a collision-limit estimate on PBE0-D3(BJ) predicts that the gas-phase reaction SiF4(NMe3) → SiF4 + NMe3 (remark: not checked against measurements; at the collision or kT/h limit) has a log₁₀ of the upper-bound high-pressure-limit rate coefficient in s⁻¹ at 200 °C of 13.0.

transition-state theory on HSE06-D3(BJ)//r2SCAN+rVV10 gives the reaction MoCl5 → MoCl4* + Cl* (opening one of the surface's Si-Si bonds) on Si(100)-(2×1):H with one H per dimer atom (1.18 nm² supercell, gas pressure 10 Pa) (remark: r2SCAN+rVV10 missed its lab check on sticking probabilities; a lower path may exist; the product can fall back, so it assumes a further step that takes 1 s; with estimated vibrations) a log10 of the net rate per site in s⁻¹ at 150 °C, for this reaction in the absence of competing ones of -1.9, a log10 of the net rate per site in s⁻¹ at 250 °C, for this reaction in the absence of competing ones of -3.5, a log10 of the net rate per site in s⁻¹ at 350 °C, for this reaction in the absence of competing ones of -5.1 and a log10 of the net rate per site in s⁻¹ at 450 °C, for this reaction in the absence of competing ones of -6.3.